Q: What does r²SCAN give for Al3Cu26PtSc6 (P-4m2)?
A: The incompressibility is 139 GPa.